Computed values

| Formula | Symmetry | Case | Method | Remark | Result |
|---|---|---|---|---|---|
| alpha-quartz O<sub>2</sub>Si | P3<sub>2</sub>21, No. 154 | C–F complex (C<sub>Si</sub>–F<sub>O</sub>), charge 0, spin 1/2, about C1 symmetry, nucleus: O with 1 C at 1.37 Å and 1 Si at 1.64 Å, 1.37 Å from the atom with the most spin | r2SCAN on HSE06 geometries | - | oxygen-17 quadrupole coupling constant (QCC) -9.12 MHz; spin density integrated over the atom's Voronoi cell 0.088 electrons |
| α-Al2O3 | R-3c | Ge on Al's site next to a vacancy of O, charge 0, spin 1/2, about C1 symmetry, nucleus: O with 4 Al at 1.85 to 1.97 Å, 3.91 Å from the atom with the most spin | r2SCAN on HSE06 geometries | - | oxygen-17 quadrupole coupling constant (QCC) 2.52 MHz; spin density integrated over the atom's Voronoi cell 0.041 electrons |
| HfO<sub>4</sub>Zr | Pc, No. 7 | native O interstitial, polar orthorhombic phase, Hf and Zr in alternate (001) planes, charge +1, spin 1/2, about C1 symmetry, nucleus: O with 2 Hf at 2.06 to 2.10 Å and 1 Zr at 2.19 Å, 3.4 Å from the atom with the most spin | r2SCAN on HSE06 geometries | this charge is never the stable one | oxygen-17 quadrupole coupling constant (QCC) 1.68 MHz; spin density integrated over the atom's Voronoi cell 0.030 electrons |
| α-quartz GeO<sub>2</sub> | - | substitutional N impurity at the O site, charge +1, spin 1, about C1 symmetry, nucleus: O with 2 Ge at 1.73 to 1.76 Å, 2.65 Å from the atom with the most spin | r2SCAN on HSE06 geometries | a lower, rearranged state exists | oxygen-17 quadrupole coupling constant (QCC) -7.11 MHz; spin density integrated over the atom's Voronoi cell 0.047 electrons |
| baddeleyite-type HfO<sub>2</sub> | - | substitutional Cr impurity at the Hf site, charge +2, spin 1, about C1 symmetry, nucleus: O with 1 Cr at 1.76 Å and 2 Hf at 2.16 to 2.19 Å, 1.76 Å from the atom with the most spin | r2SCAN on HSE06 geometries | a lower, rearranged state exists | oxygen-17 quadrupole coupling constant (QCC) -3.01 MHz; spin density integrated over the atom's Voronoi cell 0.035 electrons |
| rutile O<sub>2</sub>Ti | - | O vacancy, charge 0, spin 1, about C1 symmetry, nucleus: O with 3 Ti at 1.88 to 1.98 Å, 5.8 Å from the atom with the most spin | r2SCAN on HSE06 geometries | the sign means little, as η is near 1 | oxygen-17 quadrupole coupling constant (QCC) 1.05 MHz |
| bixbyite In<sub>2</sub>O<sub>3</sub> | Ia-3, No. 206 | N–N complex (N<sub>O</sub>–N<sub>O</sub>), charge +1, spin 1/2, about C2 symmetry, nucleus: O with 4 In at 2.13 to 2.24 Å, 2.77 Å from the atom with the most spin, mean of 2 alike | r2SCAN on HSE06 geometries | - | oxygen-17 quadrupole coupling constant (QCC) 1.73 MHz; spin density integrated over the atom's Voronoi cell 0.027 electrons |
| monoclinic O<sub>2</sub>Zr | P2<sub>1</sub>/c, No. 14 | native O interstitial, charge +1, spin 1/2, about C1 symmetry, nucleus: O with 3 Zr at 2.06 to 2.15 Å and 1 O at 2.32 Å, 2.32 Å from the atom with the most spin | r2SCAN on HSE06 geometries | this charge is never the stable one | oxygen-17 quadrupole coupling constant (QCC) 1.09 MHz; spin density integrated over the atom's Voronoi cell 0.111 electrons |